When a surface Hf atom (bonded to 6 O, and to O of the adsorbate; 1.6 Å below the adsorbate-free surface's top heavy atom; one of 2 alike) beside the adsorbed product of the step O-H* + MoO2Cl2 → O-MoO2Cl* + HCl on hydroxylated monoclinic HfO2(-111) surface (2.3 terminal OH/nm², 2.3 bridging OH/nm²) (adsorbed at a surface density of 0.76 × 10¹⁴ per cm²) is calculated with PBEsol ΔSCF on r2SCAN+rVV10 geometries (remark: its lab check passed, but had no case like this; its calibration, in a metal, may not carry over; the product may have lower forms; less sure for a transition metal in a compound), the core-level Hf 4f7/2 binding energy (from the vacuum level of the adsorbate-free surface, calibrated to one measured line) is 21.12 eV.